Simulation summary

[LDA] Ni2PtGe4 [R-3m]: density of states within about 0.2 eV of the Fermi level = 0.347 states/eV per atom
[PBEsol+SOC] Fe4RuTi5 [P4/mmm]: density of states within about 0.2 eV of the Fermi level = 0.338 states/eV per atom
[r2SCAN] V5MnNi4 [P4/mmm] (remark: doubtful): density of states within about 0.2 eV of the Fermi level = 0.890 states/eV per atom, spin polarisation near the Fermi level = 6.94 %, largest spin moment on one atom = 3.199 μB
[LDA] Mo5VGe2 [P-4m2]: density of states within about 0.2 eV of the Fermi level = 0.517 states/eV per atom